r2SCAN+U gives Mg8Mo16O31N in P1 a density of 5.49 g/cm³ and an energy above competing phases of 14 meV/atom.
HSE06 gives Tm2GeO5 in C2/c a density of 7.43 g/cm³ and an energy above competing phases of -4 meV/atom.
HSEsol gives Sr2Be(SO4)(OH)2F2 in C2, monoclinic a net magnetic moment of 0.00 μB per atom.
r2SCAN gives CrZr31O15N33 in P1, triclinic a formation energy of -2.30 eV per atom.
r2SCAN gives Pb4Mg2Nb3SbO20 in Cm, monoclinic a density of 7.09 g/cm³, an energy above competing phases of 42 meV/atom and a cohesive energy of 5.07 eV/atom.
r2SCAN+rVV10 predicts that Na2Zr3As3S2 in I4/mmm, tetragonal has a bulk modulus of 76 GPa.
r2SCAN+rVV10 gives Li3Al3Sb4 in P-42m, tetragonal a density of 3.97 g/cm³, an energy above competing phases of 90 meV/atom and a cohesive energy of 3.08 eV/atom.
r2SCAN gives Hf2N2IBr in P2_1/m, monoclinic a bulk modulus of 31 GPa.
r2SCAN+rVV10 gives RhZnSb in R-3m, rhombohedral a net magnetic moment of 0.00 μB per atom.
r2SCAN predicts that Sm2ReBC(110) surface in Pnma, orthorhombic has a surface energy of 1.57 J/m².
derived from HSE06, and from the study of doping limits (r2SCAN+rVV10, against HSE06's band edges) predicts that Li2HgSiSe4 in P21 has a span between the two doping limits of 0.80 eV.
r2SCAN gives B15C24N13 in P-6, hexagonal a density of 2.16 g/cm³, an energy above competing phases of 40 meV/atom and a cohesive energy of 7.15 eV/atom.
r2SCAN predicts that Ru4Ir6Sb11Te9 in P1, triclinic has a density of 9.93 g/cm³, an energy above competing phases of 64 meV/atom, a cohesive energy of 4.25 eV/atom and a states at Fermi level of 0.15 per eV per atom.
r2SCAN gives AcInO3(121) surface in Pnma, orthorhombic a surface energy of 1.15 J/m².
r2SCAN+rVV10 gives the (110) surface of BaNiO2 in Cmcm (no spin) a surface energy of 0.92 J/m².
PBEsol predicts that YZrNi2(001) surface in Amm2, orthorhombic (treated as non-magnetic) has a surface energy of 1.31 J/m².
r2SCAN+rVV10 gives Mg2P2Se6 in R-3, rhombohedral a density of 4.06 g/cm³, an energy above competing phases of -94 meV/atom and a cohesive energy of 3.42 eV/atom.
r2SCAN predicts that InGa3O6 in Cm, monoclinic has a shear modulus of 66 GPa and a Young's modulus of 175 GPa.
r2SCAN+U gives Cu2Ti5O11 in P-1 a formation energy of -2.77 eV per atom.
HSE06 predicts that CuAt in F-43m, cubic has a calculated least direct gap of 1.35 eV.
HSE06+D3 predicts that Mg3CdTe4 in Pmn21 has a net magnetic moment of 0.00 μB per atom.
r2SCAN+rVV10 gives Na2PdPtIn in Cc, monoclinic a bulk modulus of 43 GPa.
r2SCAN+rVV10 gives Tl2Sr(SeO4)2 in R-3m, rhombohedral a formation energy of -1.39 eV per atom.
r2SCAN+rVV10 gives Na2InGaGe4N8 in Pc, monoclinic a density of 5.35 g/cm³, an energy above competing phases of 43 meV/atom and a cohesive energy of 4.27 eV/atom.
HSE06 gives Ba2CeCdO5 in Ima2, orthorhombic a calculated least direct gap of 4.06 eV.
r2SCAN+rVV10 gives neutral V_S in LaBiOS2 in R-3m, rhombohedral a change of the net moment by a vacancy of 0.00 μB.
r2SCAN+rVV10 gives In2V3Cl8 in P6_3mc, hexagonal a shear modulus of 8 GPa and a Young's modulus of 21 GPa.
r2SCAN predicts that FePd3Cd in Cmmm, orthorhombic (remark: the magnetic order is undecided) has a largest atomic moment of 3.39 μB, a magnetisation of 0.59 T, a size of the spin polarisation at Fermi level of 52 % and a lead of parallel spins over the best other order of 1 meV per magnetic atom.
r2SCAN+U predicts that Sr7CrTa4V4O24 in P2/c, monoclinic has a volume of 12.2 Å³ per atom.
a search for hops corrected in HSE06 (with a learned potential, which alone relaxed some or all structures) predicts that Ba8Hf3Sb4O24 in Cmmm (ion: Cu, by: interstitial, directions: 1) has a migration barrier for interstitial Cu along the easiest path, by HSE06 of 3.27 eV.
G0W0@r2SCAN, with the vacuum from r2SCAN predicts that HfZr3O8(112) surface in P-1, triclinic has an electron affinity by G0W0 at the most stable face of 2.48 eV and an ionisation energy by G0W0 at the most stable face of 8.17 eV.
r2SCAN gives CoNiSi in Pnma, orthorhombic a density of 7.58 g/cm³, an energy above competing phases of 6 meV/atom, a cohesive energy of 5.08 eV/atom and a states at Fermi level of 0.34 per eV per atom.